Computed values

| compound | space group | system | method | calculated E_g [eV] | observed |
|---|---|---|---|---|---|
| GeBi₂Ga₂S₇ | P3̄m1 | - | rVV10 | 0.00 | - |
| NbTiCSi | P4/mmm | - | WC | 0.00 | - |
| PbCdTe2 | P3m1 | - | WC | 0.78 | - |
| NbMoV₂S₈ | Pmmm | - | PBE | 0.00 | - |
| Y3InN4 | Pm-3m | on the lattice of Sc3InN4 | HSE06 | 1.17 | - |
| BST50 (BaSrTi₂O₆) | Fm3̄m | - | HSE03 | 2.90 | Ba0.5Sr0.5TiO3 (alloy, Pm-3m): optical gap 3.05 eV (film, spin-coated at 5500 rpm on Si, annealed at 850 C, Tauc plot from reflectance) |
| GeSiO4 | Cmmm | +1% uniaxial strain along [100] | HSE06@PBE | 4.58 | - |
| Mg₃Al₂N₄ | C2/c | +2.4% [100] uniaxial strain, lateral dimensions fixed | PBEsol | 2.66 | - |
| Hf₃SnS₈ | P2/m | - | LDA | 0.00 | - |
| SnGe5Se6 | Pm | +1% biaxial strain in the (001) plane | HSE06 | 0.28 | - |
| CaCdSn2 | P4/mmm | +1.2% biaxial strain in the (001) plane | PBE | 0.00 | - |
| wurtzite gallium arsenide | - | +2% isotropic strain within the (101̄0) plane | HSE06@PBE | 0.83 | unstrained GaAs (F-43m): band gap 1.42 eV (300 K, bulk) |
| B₁₂PbSn | P4/mmm | pressurized to 3 GPa | HSE06@PBE | 1.38 | - |
| LiC | Immm | +1% isotropic strain within the (001) plane | HSE06@PBE | 4.73 | - |
| PbSnO2 | P4mm | - | GW (G₀W₀@PBE) | 1.10 | - |
| 3C-silicon carbide | - | [001] axis strained uniaxially by +2.4% | GLLB-SC | 2.31 | unstrained SiC (3C, F-43m): band gap 2.3 eV (indirect) |